O vacancy near the interface of ZrO$_2$ on SiO$_2$ on Si(001), 0.4 Å into the amorphous SiO2 from interface 3, the second interface of SiO2 with ZrO2, at a site bonded to 1 Si + 2 Zr
functional: r2SCAN
remark: one site in one model; a metastable level in HSE06; not converged with the cell's size; the same calculation in HSE06 missed its lab check
transition level above valence band of Si (+2/+1): 0.42 eV

amorphous indium gallium oxide with an atomic In:Ga ratio of 1:2, O atom (bonded to 1 In and 2 Ga; 3.02 Å from the defect) at interstitial H (charge +1; as a hydroxyl; nearest metals Ga at 2.5 Å, Ga at 2.7 Å, Ga at 2.7 Å, In at 2.7 Å and Ga at 3.3 Å)
functional: r2SCAN
remark: not checked against measurements; a learned potential made the glass; without the cell's charged background, about 0.2 eV higher per unit of positive charge; with the core hole its sign may differ
initial-state O 1s binding-energy shift (relative to its element's mean in the defect-free film): 0.05 eV
initial-state O 1s binding-energy shift (relative to the same atom without the defect): 0.20 eV

4H-silicon carbide (P6$_3$mc, no. 186), B-S pair (B$_\text{C}$–S$_\text{C}$), 4H polytype, charge 0, spin 1/2, on the hexagonal site of C and the quasi-cubic site of C, about C1 symmetry, nucleus: B with 4 Si at 1.87 to 1.92 Å, part of the defect, 4.82 Å from the atom with the most spin
functional: HSE06
remark: probably depends on the cell's size; in a test radical the isotropic part was over 25% off the all-electron value
principal ¹¹B hyperfine value (smallest in size): 0.00 MHz
principal ¹¹B hyperfine value (middle in size): -0.08 MHz
principal ¹¹B hyperfine value (largest in size): 0.23 MHz
core-polarization part of the isotropic ¹¹B hyperfine coupling: 0.03 MHz

amorphous In-Ga oxide (In:Ga = 1:1), In atom (neighbours O at 2.06, 2.10, 2.16 and 2.21 Å; H at 1.80 Å; nearest metal Ga at 3.14 Å; 1.8 Å from the defect) at an O vacancy holding two H (charge 0; as two H on metals; the missing O was bonded to 3 In and 1 Ga; nearest metals In at 1.9 Å, In at 2.1 Å, Ga at 2.4 Å, In at 2.5 Å and In at 3.9 Å)
functional: r2SCAN
remark: not checked against measurements; a learned potential made the glass; with the core hole its sign may differ
initial-state In 1s binding-energy shift (relative to its element's mean in the defect-free film): 0.01 eV
initial-state In 1s binding-energy shift (relative to the same atom without the defect): -0.17 eV

cubic scandia, F-vacancy pair (F$_\text{O}$–v$_\text{O}$), charge -1, atom: F with 4 Sc at 2.14 to 2.55 Å and 4 O at 2.67 to 2.76 Å, part of the defect
functional: PBEsol ΔSCF on r²SCAN geometries
remark: such values missed their lab check, which had only other elements
core-level F 1s binding-energy shift (relative to F on O's site at charge +1): -0.80 eV

rutile TiO2 (P42/mnm), Ta on Ti's site, charge 0, spin 1/2, about C2v symmetry, nucleus: O with 3 Ti at 1.86 to 2.03 Å, 2.03 Å from the atom with the most spin, mean of 2 alike, the higher in isotropic coupling's size of 2 such
functional: HSE06
remark: the defect's images may have set the spin's place
principal ¹⁷O hyperfine value (smallest in size): 0.64 MHz
principal ¹⁷O hyperfine value (middle in size): 7.81 MHz
principal ¹⁷O hyperfine value (largest in size): 9.63 MHz
core-polarization part of the isotropic ¹⁷O hyperfine coupling: -1.21 MHz

amorphous In-Ga-Zn oxide (In:Ga:Zn = 1:4:1), Zn atom (neighbours O at 1.88, 1.97, 1.98 and 2.10 Å; nearest metal Ga at 2.86 Å), defect-free, quenched sample 3
functional: HSE06 ΔSCF on r²SCAN geometries
remark: not checked against measurements; a learned potential made the glass
core-level Zn 2p binding-energy shift (relative to its element's mean in the defect-free film): -0.10 eV

amorphous indium zinc oxide with an atomic In:Zn ratio of 1:3, O atom (bonded to 1 In and 3 Zn; 3.34 Å from the defect) at an O vacancy holding two H (charge 0; as two H on metals; the missing O was bonded to 4 Zn; nearest metals Zn at 1.7 Å, Zn at 2.0 Å, Zn at 2.5 Å, Zn at 3.1 Å and Zn at 3.4 Å)
functional: r2SCAN
remark: such values missed their lab check; a learned potential made the glass; includes a lasting rearrangement of the glass
quadrupole coupling C_Q of ¹⁷O: 3.22 MHz
field-gradient asymmetry η: 0.56

amorphous gallium zinc oxide with an atomic Ga:Zn ratio of 1:2, Ga atom (bonded to 4 O at 1.84 to 1.92 Å), defect-free, quenched sample 7
functional: HSE06 on r²SCAN geometries
remark: such values missed their lab check; a learned potential made the glass
quadrupole coupling C_Q of ⁷¹Ga: 14.8 MHz

amorphous InGaZnO4, Ga atom (neighbours O at 1.91, 1.93, 2.05, 2.07 and 2.13 Å; H at 1.62 Å; nearest metal In at 2.97 Å; 1.62 Å from the defect) at an O vacancy with one H 3.5 Å away (charge -1; as H on metal; the missing O was bonded to 3 In and 1 Ga; the metals nearest to the vacant site are In at 1.6 Å, In at 1.8 Å, In at 2.2 Å, Zn at 3.5 Å and Ga at 3.6 Å)
functional: LAK on r²SCAN geometries
remark: such values missed their lab check; a learned potential made the glass; metals trap two of the electrons, and in HSE06 such forms are almost never as stable as charge +1; the sign means little, as η is near 1
quadrupole coupling C_Q of ⁷¹Ga: 19.5 MHz
field-gradient asymmetry η: 0.98

freestanding ZrO$_2$ membrane with (001) faces and 6 cation layers, derived from the polar oIII polymorph (Pca2_1), polar axis c, 1×2 cell, with 2 × (OH⁻ added on the positive face and H⁺ added on the negative face), doped with 1 Be for Zr and 1 O vacancy per 53 Å² cell, dopants in the middle layers
functional: r²SCAN on r²SCAN+rVV10 geometries
remark: not checked against measurements; includes a rearrangement of a face; sensitive to the arrangement of H; its sign can depend on which middle layer the dopants took
change on doping in the vacuum-level step (polarization's positive face minus polarization's negative face): -1.55 eV

clean ruthenium (0001) surface, ordered monolayer of the phosphonic acid C7H9O3P (R-PO(OH)2 → RPO3H* + ½ H2, R = benzyl), 4.54 molecules per nm², 2 per cell
functional: rev-vdW-DF2
remark: not checked against measurements
reaction energy per molecule (from the uncoated surface and the gas, negative if favourable): -2.25 eV
reaction energy per area (from the uncoated surface and the gas, negative if favourable): -10.2 eV/nm²
work function of the uncoated surface: 5.34 eV